Simulation summary

formula; symmetry; case; method; result
Mg4AlTaO8; F-43m; Hf substituting for Ta, 1 in 4; r²SCAN+rVV10; "cell spin magnetic moment 1 Bohr magnetons; largest local magnetic moment (spin contribution) 0.054 Bohr magnetons"
Ir2BiAsS2; P21; -; mBJ; conduction-band effective mass 0.78 mₑ